Computed values

| Crystal | Symmetry | Functional | Result |
|---|---|---|---|
| rhombohedral Fe9ZrSc2 | R-3m | r2SCAN | net moment 1.52 μB per atom |
| hexagonal Co6Si2B | P-62m | r2SCAN | largest spin moment within a sphere 1.47 μB |
| trigonal KGdSe2O8 | P-3m1 | r2SCAN | site moments (Gd) 6.85 μB |
| triclinic PdKHCl6 | P-1 | r²SCAN+rVV10 shifted to the HSE06 gap | calculated onset above band gap 0.11 eV; onset of direct absorption at 10 per μm 2.44 eV; direct absorption at 589 nm 0.00 per μm; efficiency of an ideal solar cell 0.5 μm thick by direct absorption 16.4 % |
| tetragonal ZnBa2Se2F2 | P-4m2 | r2SCAN | volume 23.4 Å³ per atom |
| Fr2NaVCl6 | Fm-3m | r²SCAN+U+rVV10 | energy above hull 0.0 meV/atom; density 4.39 g/cm³; formation energy with spin-orbit coupling -1.993 eV/atom |
| orthorhombic GaZnHfMg | Pmmm | r2SCAN | reflectance (450 nm) 52 %; reflectance (550 nm) 51 %; reflectance (633 nm) 52 %; reflectance (650 nm) 52 % |
| monoclinic Mn2Na2GeS6 | C2/m | r²SCAN shifted to the HSE06 gap | refractive index at long wavelengths 2.66; electronic permittivity 7.10; refractive index at 589 nm 2.75; birefringence at long wavelengths 0.640; birefringence at 589 nm 0.968; onset of direct absorption at 1 per μm 1.83 eV |
| CuZn7 | P-6m2 | r2SCAN | volume 13.6 Å³ per atom |
| monoclinic C10H12N2O5S | P2_1 | r²SCAN+rVV10 | distance to the next valence band 0.00 eV |
| monoclinic SnTlCsSe2 | C2/m | HSE06 | calculated band gap 1.17 eV |
| trigonal PtRh2Ru2 | P-3m1 | r2SCAN | volume 14.0 Å³ per atom |
| Y2ZrRu3 | Cmmm | r2SCAN | plasma frequency 5.95 eV; rms Fermi velocity 7.12 ×10⁵ m/s; resistivity times mean free path 10.3 ×10⁻¹⁶ Ω m²; lowest plasma frequency 5.91 eV; highest plasma frequency 6.02 eV; resistivity times mean free path along best axis 9.99 ×10⁻¹⁶ Ω m² |
| Ag4USe5 | I4/m | r2SCAN | nearest neighbours (Ag–Se) 2.74 Å; nearest neighbours (U–Se) 2.77 Å |
| C18H17F3N2 | P-1 | r²SCAN+rVV10 | volume 9.5 Å³ per atom |
| cubic PaCeBa2O6 | Fm-3m | r²SCAN shifted to the HSE06 gap | refractive index at long wavelengths 2.03; electronic permittivity 4.13; refractive index at 589 nm 2.52; onset of direct absorption at 1 per μm 2.35 eV; calculated onset above band gap 0.00 eV; onset of direct absorption at 10 per μm 2.35 eV |
| CsK2UF8 | I4/mmm | r²SCAN+U | volume 18.6 Å³ per atom |
| rhombohedral Al2Zn5Au5 | R-3m | r2SCAN | states at Fermi level with spin-orbit coupling 0.23 per eV per atom |
| tetragonal Ga4RuY2Ge2 | I4/mmm | r2SCAN | mean Bader basin volume (Y) 16.2 Å³; mean Bader basin volume (Ru) 19.4 Å³; mean Bader basin volume (Ga) 16.2 Å³; mean Bader basin volume (Ge) 28.9 Å³ |
| monoclinic Co2Zr3Si7 | P2/m | r2SCAN | absorption of a small sphere in water (400 to 700 nm) 13 μm²/μm³; absorption of a small sphere in water (700 to 1350 nm) 4.0 μm²/μm³ |
| trigonal Ca2BaSe3 | P-3m1 | r²SCAN+rVV10 | mean Bader charge (Ba) 1.40 e; mean Bader charge (Ca) 1.51 e; mean Bader charge (Se) -1.48 e |
| orthorhombic Al3Zn5La2 | Ibam | r2SCAN | plasma frequency 4.49 eV; rms Fermi velocity 6.81 ×10⁵ m/s; resistivity times mean free path 17.5 ×10⁻¹⁶ Ω m²; lowest plasma frequency 4.38 eV; highest plasma frequency 4.55 eV; resistivity times mean free path along best axis 17.4 ×10⁻¹⁶ Ω m² |
| orthorhombic SnAg3Ca4 | Pmm2 | r2SCAN | field gradient Vzz (Sn) 13.8 ×10²¹ V/m²; field gradient's asymmetry (Sn) 0.28 |
| K2YNpS4 | P2/m | HSE06 | calculated band gap 1.50 eV |
| BiPd6O8 | Fm-3m | r2SCAN | states at the Fermi level per eV per atom of its element (Bi 6s) 0.46; states at the Fermi level per eV per atom of its element (Bi 6p) 0.008; states at the Fermi level per eV per atom of its element (Pd 4d) 0.27; states at the Fermi level per eV per atom of its element (O 2p) 0.34 |
| C15H12Cl2N2O2 | P-1 | r²SCAN+rVV10 | electron density of states mass 13 m_e; effective density of conduction states at 300 K 1.2e+21 per cm³; distance to the next conduction band 0.01 eV; hole mass 16 m_e; hole density of states mass 9.0 m_e; effective density of valence states at 300 K 6.8e+20 per cm³ |
| monoclinic IrRh2Ba8 | C2/m | r²SCAN+rVV10 | net moment 0.02 μB per atom |
| orthorhombic Sn2Zn9Y3 | Immm | r2SCAN | mean Bader basin volume (Y) 16.5 Å³; mean Bader basin volume (Zn) 18.2 Å³; mean Bader basin volume (Sn) 25.8 Å³ |
| orthorhombic Zn3Pd2Ca | Cmcm | r2SCAN | electrons per atom (filled shells, Pd 4d) 9.6; band centre from the Fermi level (filled shells, Pd 4d) -3.33 eV; electrons per atom (filled shells, Zn 3d) 10; band centre from the Fermi level (filled shells, Zn 3d) -7.43 eV |
| monoclinic ThEuSi2O7 | C2 | r2SCAN | electron density of states mass 0.37 m_e; effective density of conduction states at 300 K 5.7e+18 per cm³; distance to the next conduction band of its spin 0.78 eV; distance to the conduction bottom of the other spin 0.10 eV; hole density of states mass 42 m_e; effective density of valence states at 300 K 6.9e+21 per cm³ |
| tetragonal Pt6UY | P4/mmm | r2SCAN | colour CIELAB (L*) 80; colour CIELAB (a*) -3; colour CIELAB (b*) -4; colour CIELAB (C*) 5 |
| PrFe4B4 | P42/n | r2SCAN | volume 11.0 Å³ per atom |